crystal	space group	functional	result	observed
cubic perovskite strontium metasilicate	-	hybrid DFT (HSE06)	theoretical E_g^dir 5.53 eV; crystal density 5.59 g/cm^3; energy above the lowest-energy combination of other phases 310 meV per atom	SrSiO3 (hexagonal SrSiO3): density 3.65 g/cm³ (single crystal)
InGa2S3	Cm	hybrid DFT (HSE06)	theoretical E_g^dir 2.66 eV; crystal density 3.72 g/cm^3; energy above the lowest-energy combination of other phases 12 meV per atom	-
cesium tantalate	#51	hybrid DFT (HSE06)	theoretical E_g^dir 4.60 eV	-
LuSI	#59	hybrid DFT (HSE06)	theoretical E_g^dir 3.33 eV	-
Rb2SeBr6	#225	r²SCAN+rVV10	theoretical E_g^dir 2.21 eV	-
YSbBr6	#162	HSE06+D3	theoretical E_g^dir 3.31 eV; crystal density 4.23 g/cm^3; energy above the lowest-energy combination of other phases 83 meV per atom	-
Cs3Sb2Br9	P-3m1	r²SCAN+rVV10	theoretical E_g^dir 2.01 eV	band gap 2.36 eV (trigonal)
Sr2OI2	#72	hybrid DFT (HSE06)	theoretical E_g^dir 4.51 eV; theoretical electronic band gap E_g with SOC included 4.13 eV	-
trigonal potassium hexafluorogermanate	-	HSE06+D3	theoretical E_g^dir 8.86 eV; crystal density 3.52 g/cm^3; energy above the lowest-energy combination of other phases -66 meV per atom	density 3.32 g/cm³
tantalum trisulfide	#11	r²SCAN+rVV10	theoretical E_g^dir 0.39 eV	TaS3 (orthorhombic, C2221): band gap 0.14 eV (Peierls (CDW) gap, low-temperature state below 215 K, resistivity vs temperature)
yavapaiite-type BaTi(PO4)2	-	hybrid DFT (HSE06)	theoretical E_g^dir 4.49 eV	-
Ba2OTe	#129	hybrid DFT (HSE06)	theoretical E_g^dir 2.61 eV	optical gap 3.0 eV (approximate value)